Calculated properties

SnB3O6 (Pa-3)
functional: r2SCAN
total magnetic moment per atom: 0.0 μ_B/atom

sinoite (Si2ON2), (010) facet
functional: r2SCAN
surface energy σ: 2.3 J/m²

triclinic KAsO3 (#2)
functional: r2SCAN
formation energy from the elements: -1.6 eV/atom

GaAl3Sb4 (I-42m)
functional: r2SCAN
total magnetic moment per atom: 0.0 μ_B/atom